According to r2SCAN, hexagonal silica (P6322) (-3% uniaxial strain along [1-100]) (remark: doubtful: the cell's symmetry or starting geometry may have kept it from a lower structure) has an average electron effective mass of 0.56 m_0. When SiO2 (amorphous) is measured, the electron mass is 0.5 m_e (film, tunnelling effective mass, thermally grown thin oxide, Fowler-Nordheim tunnelling).